Simulation summary

With r2SCAN, we obtain for CoCrSi2 (space group P2_1, monoclinic) a density of 6.14 g/cm³.

Calculations on Al9Ni2Y (space group I4_1/amd, tetragonal) with r2SCAN (remark: metallic, and in good metals electrons carry most of the heat) yield a Pugh's ductility index (B/G) of 2.62, a compressional wave velocity of 6.39 km s⁻¹, a S-wave velocity VS of 3.21 km s⁻¹, an average speed of sound of 3.60 km s⁻¹, a characteristic Debye temperature Θ of 429 K and a theoretical minimum κL of 1.1 W/m-K.